Calculated properties

Compound, Space group, System, Method, Result
TiPdSi2, Pmn21, "(100) surface, 7.8 Å film", LDA, density of states within about 0.2 eV of the Fermi level 0.577 states/eV per atom
fcc La, -, -, r2SCAN+rVV10, density of states within about 0.2 eV of the Fermi level 1.812 states/eV per atom; mean Fermi velocity 4.142 10⁵ m/s
ordered Hf₀.₅Ti₀.₅Se₂, C2/m, "free-standing 2D crystal, 1 layer", rVV10, density of states within about 0.2 eV of the Fermi level 0.222 states/eV per atom
Ag₂PdSn (100) surface, Pmmn, 7.0 Å film, LDA, density of states within about 0.2 eV of the Fermi level 0.382 states/eV per atom